HSE06@PBE gives monoclinic O8 Si3 Sn1 (space group C2/m, #12) a theoretical largest spacing between adjacent energy levels near the Fermi level of 5.020 eV and a theoretical occupied-unoccupied gap of 5.020 eV.
r²SCAN predicts that a substitutional Al impurity at the Zn site in kesterite Cu2ZnSiSe4 (site fraction 1/4) has a theoretical largest spacing between adjacent energy levels near the Fermi level of 0.935 eV and a theoretical occupied-unoccupied gap of 0.000 eV. Experimentally, undoped Cu2ZnSiSe4 (wurtz-stannite, Pmn21) has a band gap of 2.2 eV (300 K, indirect).
WC predicts that neutral He in an interstitial position in tetragonal Ga4 In1 N5 (space group I-4, #82) (30-atom supercell) has a theoretical largest spacing between adjacent energy levels near the Fermi level of 1.266 eV and a theoretical occupied-unoccupied gap of 1.266 eV. Measurements on In0.20Ga0.80N (alloy, P63mc) find a band gap of 2.4 eV (film, 298 K, n-type, corrected for Fermi energy using interpolated electron mass, resonant Raman scattering).
LDA gives NaCl-type CaSe a theoretical largest spacing between adjacent energy levels near the Fermi level of 2.142 eV and a theoretical occupied-unoccupied gap of 2.142 eV. Measurements on CaSe (Fm-3m) find a band gap of 3.85 eV (NaCl type, single crystal, 2 K, indirect, X conduction band to Gamma valence band).
RPBE gives a neutral O vacancy (next to 3 Hf and 1 Zr) in Hf2ZrTiO8 (space group Pm) (24-atom cell) a theoretical largest spacing between adjacent energy levels near the Fermi level of 2.233 eV and a theoretical occupied-unoccupied gap of 0.520 eV.
r²SCAN predicts that a substitutional Cl impurity at the O site (next to 5 Ca and 1 Cd) in orthorhombic Ca3 Cd1 O4 (space group Cmmm, #65) (site fraction 1/16) has a theoretical largest spacing between adjacent energy levels near the Fermi level of 2.826 eV and a theoretical occupied-unoccupied gap of 0.000 eV.
HSE06 gives trigonal Al1 Cu2 In1 O4 (space group P-3m1, #164) a theoretical largest spacing between adjacent energy levels near the Fermi level of 2.207 eV and a theoretical occupied-unoccupied gap of 2.207 eV.
r²SCAN predicts that a substitutional Ga impurity at the Zn site in trigonal Mg2 O3 Zn1 (space group P-3m1, #164) (site fraction 1/4) has a theoretical largest spacing between adjacent energy levels near the Fermi level of 3.229 eV and a theoretical occupied-unoccupied gap of 0.000 eV.